Simulation summary

mBEEF gives KAuCdTe2 [P2/c, monoclinic] (remark: doubtful: it relaxed to a cell whose proportions differ from the given one's by over 8%) an enthalpy of formation of -0.69 eV per atom.